{"formula": "rock-salt MgO", "case": "F–vacancy complex (F_O–V_Mg), charge +1, spin 1, about Cs symmetry, nucleus: Mg with 6 O at 2.00 to 2.24 Å, 4.8 Å from the atom with the most spin", "xc": "PBEsol on HSE06 geometries", "remark": "HSE06, which gave the structure, may spread the hole too far; the isotropic part lacks core polarization", "isotropic hyperfine constant a(²⁵Mg) [MHz]": 1.33, "²⁵Mg axial hyperfine parameter b (A∥ = a + 2b) [MHz]": -0.23}
{"formula": "alpha-Al2O3", "case": "Mg–Mg complex (Mg_Al–Mg_Al), charge 0, spin 1, about Ci symmetry, nucleus: Mg with 6 O at 1.90 to 2.25 Å, part of the defect, 2.01 Å from the atom with the most spin, mean of 2 alike", "xc": "DD-PBE0 on HSE06 geometries", "remark": "the isotropic part lacks core polarization", "isotropic hyperfine constant a(²⁵Mg) [MHz]": 2.33, "²⁵Mg axial hyperfine parameter b (A∥ = a + 2b) [MHz]": 0.24}
{"formula": "4H-SiC", "case": "Mg–O complex (Mg_Si–O_i), 4H polytype, charge -1, spin 1/2, on the quasi-cubic site of Si, about Cs symmetry, nucleus: Mg with 1 O at 1.94 Å and 4 C at 2.05 to 2.34 Å, part of the defect, 2.34 Å from the atom with the most spin", "xc": "HSE06", "remark": "the isotropic part lacks core polarization", "isotropic hyperfine constant a(²⁵Mg) [MHz]": 2.72, "²⁵Mg axial hyperfine parameter b (A∥ = a + 2b) [MHz]": -0.34}
{"formula": "bixbyite In2O3", "case": "Mg–N complex (Mg_In–N_O), charge +1, spin 1/2, on the In site with 6 O at a mean 2.19 Å, about C1 symmetry, nucleus: Mg with 5 O at 2.02 to 2.12 Å and 1 N at 2.34 Å, part of the defect, 2.34 Å from the atom with the most spin", "xc": "r²SCAN on HSE06 geometries", "remark": "the isotropic part lacks core polarization", "isotropic hyperfine constant a(²⁵Mg) [MHz]": 4.09, "²⁵Mg axial hyperfine parameter b (A∥ = a + 2b) [MHz]": -0.27}
{"formula": "monoclinic HfO2", "sg": "P2_1/c, monoclinic", "case": "Mg–Li complex (Mg_Hf–Li_i), charge 0, spin 1/2, about C1 symmetry, nucleus: Mg with 6 O at 2.01 to 2.27 Å and 1 Li at 2.35 Å, part of the defect, 2.26 Å from the atom with the most spin", "xc": "HSE06", "remark": "this charge is never the stable one; the isotropic part lacks core polarization", "isotropic hyperfine constant a(²⁵Mg) [MHz]": 1.59, "²⁵Mg axial hyperfine parameter b (A∥ = a + 2b) [MHz]": -0.23}
{"formula": "h-BN", "sg": "P6_3/mmc, hexagonal", "case": "B–Mg complex (B_N–Mg_B), at the measured lattice, charge +2, spin 1/2, about Cs symmetry, nucleus: Mg with 3 N at 2.15 to 2.18 Å and 1 B at 2.28 Å, part of the defect, 2.28 Å from the atom with the most spin", "xc": "PBEsol on HSE06 geometries", "remark": "the isotropic part lacks core polarization", "isotropic hyperfine constant a(²⁵Mg) [MHz]": -30.0, "²⁵Mg axial hyperfine parameter b (A∥ = a + 2b) [MHz]": -0.56}
{"formula": "wurtzite AlN", "sg": "P6_3mc, hexagonal", "case": "Mg–Sc complex (Mg_Al–Sc_Al), charge 0, spin 1/2, about Cs symmetry, nucleus: Mg with 4 N at 1.99 to 2.21 Å, part of the defect, 2.21 Å from the atom with the most spin", "xc": "PBEsol on HSE06 geometries", "remark": "the isotropic part lacks core polarization", "isotropic hyperfine constant a(²⁵Mg) [MHz]": 3.96, "²⁵Mg axial hyperfine parameter b (A∥ = a + 2b) [MHz]": -1.11}
{"formula": "zinc-blende GaAs", "sg": "F-43m", "case": "Mg on Ga's site next to interstitial H, charge -1, spin 1/2, about Cs symmetry, nucleus: Mg with 1 H at 2.08 Å and 4 As at 2.53 to 2.58 Å, part of the defect, 2.08 Å from the atom with the most spin", "xc": "PBEsol on HSE06 geometries", "remark": "this charge is never the stable one; not fully relaxed; the isotropic part lacks core polarization", "isotropic hyperfine constant a(²⁵Mg) [MHz]": -2.14, "²⁵Mg axial hyperfine parameter b (A∥ = a + 2b) [MHz]": -0.19}
{"formula": "low quartz (SiO2)", "case": "Ga–Mg complex (Ga_Si–Mg_Si), charge 0, spin 1/2, about C1 symmetry, nucleus: Mg with 4 O at 1.83 to 2.27 Å, part of the defect, 2.13 Å from the atom with the most spin", "xc": "r²SCAN on HSE06 geometries", "remark": "the isotropic part lacks core polarization", "isotropic hyperfine constant a(²⁵Mg) [MHz]": 1.98, "²⁵Mg axial hyperfine parameter b (A∥ = a + 2b) [MHz]": -0.22}